## Pt2Pd3 (space group C2/m)
MACE-MPA-0 (machine-learned potential) results
bulk modulus: 190 GPa

## GeCSi10 (space group Cm)
DFT-r2SCAN results
bulk modulus: 102 GPa

## LaY3Ta2Nb2O16 (space group C2)
MACE-MPA-0 (machine-learned potential) results
bulk modulus: 134 GPa

## In2GaB3N3P3 (space group P31m)
DFT-PBE results
bulk modulus: 134 GPa